At the r2SCAN with semicore states level, an In atom (bonded to 5 O at 2.06 to 2.25 Å) in low-density amorphous InGaZnO4 (5.53 g/cm³) (no defects, quench #1) (remark: such values missed their lab check, which had only other elements; a learned potential made the glass) shows a quadrupole coupling C_Q of ¹¹⁵In of 297 MHz.
At the r2SCAN+rVV10 level, an inhibitor layer of butanethiol (bound by BuSH + OH* → C4H9S* + H2O) on amorphous SiO2 with 4.1 OH per 100 Å² of surface (A = 1.45 nm² per cell) (remark: this method missed its lab check on layers' densities and losses; one patch of a glass that a learned potential made; the full layer is unfavourable at 200 °C and 100 Pa; the slab has a lower form; this layer may not form) shows a saturation coverage (until sites run out or further molecules gain over 0.5 eV less than the first) of 3.4 molecules per nm².
According to r2SCAN+rVV10//rev-vdW-DF2, the reaction H2O* + O* → 2 OH* on Si-terminated tetragonal WSi2(112) (remark: the same calculation in rev-vdW-DF2 missed its lab check; the surface itself rearranges; a lower minimum lies just before the saddle; the top lies below the separated reactants or products) has an activation barrier from the separately adsorbed reactants of -0.27 eV.
According to HSE06 ΔSCF on r2SCAN geometries, an In atom (with a share of the trapped electrons; neighbours O at 2.15, 2.19, 2.20, 2.20 and 2.50 Å; nearest metal In at 2.78 Å; 3.6 Å from the defect) at interstitial H (charge -1; as a hydroxyl; nearest metals Ga at 2.5 Å, In at 2.7 Å, Ga at 2.8 Å, In at 3.1 Å and Ga at 3.3 Å) in amorphous In-Ga oxide (In:Ga = 1:1) (remark: not checked against measurements; a learned potential made the glass; it may ionize in a larger cell; metals trap two of the electrons, and in HSE06 such forms are almost never as stable as charge +1; includes a lasting rearrangement of the glass; without the cell's charged background, about 0.2 eV higher per unit of positive charge) has a core-level In 3d binding-energy shift (relative to its element's mean in the defect-free film) of -0.66 eV.
According to LAK ΔSCF on r2SCAN geometries, an In atom (neighbours O at 2.08, 2.17, 2.23 and 2.24 Å; H at 1.87 Å; nearest metal Zn at 3.32 Å; 1.87 Å from the defect) at an O vacancy holding one H (charge +1; as H on metal; the missing O was bonded to 2 In and 1 Ga; nearest metals In at 2.1 Å, In at 2.4 Å, Zn at 2.6 Å, Ga at 2.7 Å and Zn at 3.1 Å) in a-InGaZnO (In:Ga:Zn = 2:1:1) (remark: not checked against measurements; a learned potential made the glass; without the cell's charged background, about 0.2 eV higher per unit of positive charge) has a core-level In 3d binding-energy shift (relative to its element's mean in the defect-free film) of 0.34 eV.
At the HISS level, substitutional Cu (Cu_{Si}) in diamond cubic Si (spin-polarized, total moment 0 μB at charge state -1 and 1 μB at charge state -2) (remark: the spin is unsure; a lower electronic state was found; the carrier changes its orbital on the way; such barriers missed their lab check, and real ones can be far lower) shows a classical capture barrier from the configuration-coordinate curves (electron capture at charge -1) of 0.11 eV and a Marcus capture barrier (electron capture at charge -1) of 0.03 eV.
At the RPBE level, interstitial C (C_{i}) in hexagonal NbSi2 (P6222) (remark: not checked against measurements) shows a formation energy relative to that of C's most stable site (extreme Nb-rich limit, where a native defect costs no energy) of 0.61 eV, a formation energy relative to that of C's most stable site (extreme Si-rich limit, where a native defect costs no energy) of 0.42 eV and a formation energy relative to that of C's most stable site (chemical potentials midway between their two extremes) of 0.00 eV.
At the HSE06 on r2SCAN geometries level, vacancy-mediated Co diffusion in hexagonal AlTi2N (P63/mmc) (substitutional on the Al site, paired with V_Al) (remark: a hybrid on so coarse a k-mesh is unreliable in a metal) shows a magnetic moment of Co (at the transition state) of 1.88 μB.
According to r2SCAN+rVV10//rev-vdW-DF2, the reaction 23 NiSi(s) + Ni(Me-amd)2(g) → 12 Ni2Si(s) + Si3N4(s) + 8 SiC(s) + 9 H2(g) (Me-amd: N,N'-dimethylacetamidinate) (remark: this method missed its lab check, putting depositions too far uphill) has an electronic reaction energy of -9.90 eV, a reaction free energy with each gas at 1 bar (200 °C) of -15.35 eV, a reaction free energy with each gas at 1 bar (300 °C) of -16.11 eV and a reaction free energy with each gas at 1 bar (400 °C) of -16.86 eV.
At the rev-vdW-DF2 level, the surface reaction CH3CH2CH2_ads → CH3CH2CH_ads + H_ads on single-crystal Ru(10-15) (remark: not checked against measurements) shows a reaction energy (each species adsorbed separately) of -0.16 eV.
According to scalar-relativistic r2SCAN, a free pair of neutral cesium and rhenium atoms (lowest electronic state identified) has an energy of the next electron configuration found above the lowest (2.6 Å apart) of 0.42 eV, an energy of the next electron configuration found above the lowest (2.8 Å apart) of 0.26 eV and an energy of the next electron configuration found above the lowest (3 Å apart) of 0.19 eV.
At the r2SCAN+rVV10 level, Mg/Hf co-substituted wurtzite-type AlN with cation fractions x_Mg = 25% and x_Hf = 25% and the dopants fully segregated to every second cation plane normal to [0001] (supercell of Al24Mg12Hf12N48, σij = 0 for all components) shows a density of 5.381 g/cm³, an effective polar phonon frequency (perpendicular to c) of 565 cm-1 and an effective polar phonon frequency (along c) of 508 cm-1.
At the r2SCAN + a Boltzmann size-effect model level, γ′-AlCu3 (upper face (100), I parallel to the (100) plane and ⊥ [001], single grain, diffuse surfaces (p = 0), lattice parameters with a less than b) (remark: not checked against measurements; its bulk resistivity comes from a calculation that missed its lab check) shows a thin-film resistivity at 295 K (5 nm thick) of 14.9 μΩ cm, a thin-film resistivity at 295 K (10 nm thick) of 10.3 μΩ cm and a thin-film resistivity at 295 K (20 nm thick) of 7.82 μΩ cm.
According to r2SCAN, interstitial Pt (Pt_{i}) in 4H-SiC (spin-polarized, total moment 1 μB at charge state -1 and 0 μB at charge state -2) (remark: such energies were too low in their lab check) has a vertical photoionization energy (electron release from charge -2) of 0.51 eV and a vertical emission energy if radiative (hole capture at charge -2) of 2.09 eV.
According to r2SCAN+rVV10//rev-vdW-DF2, CCHCHC* → CHCHC* + C* on Si-terminated TiSi2(111) in the C54 structure (remark: the same calculation in rev-vdW-DF2 missed its lab check; the surface itself rearranges; a much lower path may exist) has an activation barrier from the adsorbed reactant of 1.25 eV.
At the HSE06 on r2SCAN geometries level, an O atom (bonded to 2 In and 2 Zn; 3.67 Å from the defect) at an O vacancy (charge 0; the missing O was bonded to 2 In and 2 Zn; nearest metals Zn at 1.7 Å, In at 2.0 Å, Zn at 2.3 Å, In at 2.5 Å and In at 3.2 Å) in a-InGaZnO (In:Ga:Zn = 3:1:2) (remark: such values missed their lab check; a learned potential made the glass; it may ionize in a larger cell) shows a quadrupole coupling C_Q of ¹⁷O of 3.18 MHz.
At the ωB97M-V/SMD//B3LYP-D4 level, the aqueous cleavage of the Si-O bond of Si(CH2NH2)(OH)2-OSiH3 (a cluster model of a low-k film or a silane's monolayer) by water (associative route in pure H₂O, 3 explicit waters in addition to the reactants) (remark: this method missed its lab check) shows a Gibbs energy barrier at 25 °C (largest rise from the reactants or any minimum reached first) of 51.2 kJ/mol and a log10 of the Eyring rate per bond in s⁻¹ (25 °C, in pure water) of 3.8.
According to rev-vdW-DF2//r2SCAN+rVV10, the reaction CH3S* + H2 → MeSH + H* at a full inhibitor layer of methanethiol (bound by MeSH → CH3S* + ½ H2; 6.1 per nm²) on bare Cu(111) (1.48 nm² cell) (remark: r2SCAN+rVV10 missed its lab check on layers' densities and losses) has a reaction energy (from the separated reactants to the adsorbed products) of 0.49 eV, a reaction energy (from the separated reactants to the separated products) of 1.05 eV, a reaction energy (from the separated reactants to the separated products, with the surface annealed) of 0.82 eV and a desorption energy of the gaseous product of 0.55 eV.
At the ωB97M-V//PBE0-D3(BJ) level, the gas-phase reaction ZrCp(NEt2)3 → ZrCp(NEt2)2 + NEt2 (remark: not checked against measurements) shows a bond dissociation enthalpy at 298 K of 339.4 kJ/mol, a Gibbs energy of reaction at 298 K and 1 bar of 272 kJ/mol, a Gibbs energy of reaction at 500 K and 1 bar of 227 kJ/mol and a Gibbs energy of reaction at 700 K and 1 bar of 183 kJ/mol.
According to r2SCAN+rVV10, ZrO2:La (Pca2₁, 6.25% cation-site substitution, 1.56% of O sites vacant for charge balance) (one Zr30La2O63 quasi-random supercell as a single-domain (001) film, equibiaxial strain of +1%, Voigt axes set with 1 on the long axis and 3 on the polarization vector counted from the fluorite structure) has a clamped-ion piezoelectric constant e33 of 0.59 C/m², an internal-strain part of the piezoelectric constant e33 of -2.54 C/m² and a clamped-ion elastic constant C33 of 400 GPa.
At the PBE0-D3(BJ)//ωB97X-D3(BJ) level, the gas-phase ion-pair formation e⁻ + Ta(NEtMe)3 → Ta(NEtMe)2⁺ (rearranged) + NEtMe⁻ + e⁻ (remark: not checked against measurements; a ground state's spin is unsure) shows a thermochemical threshold energy at 0 K of 8.37 eV.
According to HISS, an O vacancy near the interface of amorphous Al2O3 on amorphous InGaZnO4 (2.4 Å into the amorphous InGaZnO4 from interface 1, total charge +2, reaction: H in the O vacancy + H on a nearby anion → the vacancy + H2) (remark: one path at one site in one model; not checked against measurements) has a reverse barrier of 0.34 eV.
At the transition-state theory on r2SCAN+rVV10 level, the ligand transfer F* + Sn(acac)2 → acac* + SnF(acac), which hands acac to a top In atom (originally bonded to 3 O and 3 F) on fluorinated (111) surface of cubic bixbyite In2O3, 3.4 F atoms/nm² (surface area of 1.78 nm² per cell) (remark: this method missed its lab check on barriers; a higher saddle may lie on the way; a lower path may exist; the barrier may be largely the molecule's release from another site; the products lie above the transition state) shows a log10 of the rate constant of crossing the barrier in s⁻¹ (from the adsorbed state, 150 °C) of 2.0, a log10 of the rate constant of crossing the barrier in s⁻¹ (from the adsorbed state, 250 °C) of 4.1 and a log10 of the rate constant of crossing the barrier in s⁻¹ (from the adsorbed state, 350 °C) of 5.5.
According to PBEsol ΔSCF on r2SCAN+rVV10 geometries, a surface Si atom (bonded to 3 N, and to Cl of the adsorbate; 0.3 Å below the adsorbate-free surface's top heavy atom) beside reacted SiH2Cl2 (split into ClH2Si (on N and Si) and Cl (on Si)) on bare (0001) β-Si3N4 (at a coverage of 0.67/nm²) (remark: its lab check passed, but had no case like this; the surface is metastable, as it has a lower form; other products may be lower) has a core-level Si 2p3/2 binding energy (from the vacuum level of the adsorbate-free surface, calibrated to one measured line) of 107.21 eV and a core-level Si 2p3/2 binding-energy shift (relative to the substrate's own line) of 0.48 eV.